Simulation summary

In3Al2P3Sb2 (space group Cm, #8), neutral antimony on the aluminum site (next to 4 P), supercell size: 30 atoms, reference: pure elements by PBEsol → formation enthalpy 1.50 eV
BaNiO3(11-20) surface (space group P6_3mc, #186), 8.4-Å-thick slab by r²SCAN → IP 5.18 eV